Computed values

HSE06 on r²SCAN geometries run on amorphous InGaZnO4 of low density (5.24 g/cm³), O atom (bonded to 1 In and 2 Ga; 3.82 Å from the defect) at interstitial H (charge +1; as a hydroxyl; nearest metals Ga at 2.4 Å, In at 2.6 Å, Zn at 3.2 Å, Zn at 3.4 Å and Ga at 3.8 Å) (remark: such values missed their lab check; a learned potential made the glass; the structure isn't a minimum in HSE06) finished: nuclear quadrupole coupling constant C_Q of ¹⁷O = 6.45 MHz